Simulation summary

cubic ScMnSr2O6 (Fm-3m)
functional: hybrid DFT (HSE06)
calculated bandgap: 0.0 eV

monoclinic Co2Ca3O7 (Cc)
functional: r2SCAN+U
C44: 80.5 GPa
C55: 76.4 GPa
C66: 87.3 GPa
C15: -0.3 GPa
C25: -0.4 GPa
C35: 1.3 GPa